Formula, Space group, Method, Electron band mass [mₑ]
Sc₄Hf₃O₁₂, #1, DFT (r2SCAN), 4.50
C₁₈H₁₈N₈NiO₂, #2, r2SCAN+rVV10, 10.00
Ba₂ZnRhO₆, #225, DFT (r2SCAN), 1.80
C₃₀H₃₈N₆O₂, #2, r2SCAN+rVV10, 2.20
K2Sc2UTe6, C2/m, r2SCAN+rVV10, 6.90
LiUI₄Br₂, #12, r2SCAN+rVV10, 6.20
SrIn₂I₄, #12, r2SCAN+rVV10, 0.53
Li₂V₃SbO₈, #166, r2SCAN+U, 45.00
Cr3TeI6Cl, P3m1, r2SCAN+U+rVV10, 1.60
LaAgO₃, #57, DFT (r2SCAN), 3.20
C₁₂H₂₄Al₂F₁₂N₂₄Zn₃, #148, r2SCAN+rVV10, 20.00
Cs₃Ca₂InCl₉, #164, r2SCAN+rVV10, 8.60
NaTlWCl₆, #163, r2SCAN+U+rVV10, 8.80
PbPdUO₆, #163, DFT (r2SCAN), 2.80
Zn₄FeSe₅, #160, DFT (r2SCAN), 14.00
Na3Cr3GeO8, R-3m, r2SCAN+U, 1.60
RbLiAg₂Cl₄, #23, r2SCAN+rVV10, 0.50
CsAl(SO₄)₂, #164, DFT (r2SCAN), 0.52
Mn₂CrSbO₆, #14, r2SCAN+U, 1.40
Na₆CoS₄, #186, DFT (r2SCAN), 6.10
C16H20Br6N6O2Re, P-1, r2SCAN+rVV10, 5.10
K₃Sc₃US₈, #166, r2SCAN+rVV10, 8.60
CuAu-ordered CuAlSe2, P-4m2, r2SCAN+rVV10, 0.23
Sr₂ZnRhO₆, #87, DFT (r2SCAN), 1.60
RbCa2Br5, Immm, r2SCAN+rVV10, 0.79
OsO(PO₄), #15, DFT (r2SCAN), 3.40
NaZn3F7, C2/c, DFT (r2SCAN), 0.52
GdAgSe₂, #109, r2SCAN+rVV10, 0.72
CmHBr₂, #194, r2SCAN+rVV10, 21.00
Ra₂UHfO₆, #225, r2SCAN+U, 3.90
Mg₄Mn₅Te₃O₁₈, #15, r2SCAN+U, 0.40
Ca₂SnBr₆, #166, r2SCAN+rVV10, 0.51